Computed values

Task: estimate the HSE06 on r²SCAN geometries result for a Ga atom (neighbours O at 1.83, 1.84, 1.86 and 1.88 Å; nearest metal Zn at 2.99 Å; 3.95 Å from the defect) at an O vacancy (charge +1; the missing O was bonded to 2 Ga and 1 Zn; nearest metals Ga at 1.6 Å, Zn at 1.7 Å, Ga at 2.1 Å, Zn at 3.6 Å and Zn at 3.6 Å) in a-InGaZnO4 (cooling rate 3 K/ps) (remark: a learned potential made the glass; this form is never the stable one in HSE06).
Answer: Ns↑ − Ns↓ in the atom's PAW sphere 0.002 electrons, p-orbital spin population in the atom's PAW sphere 0.003 electrons and d-orbital spin population in the atom's PAW sphere 0.001 electrons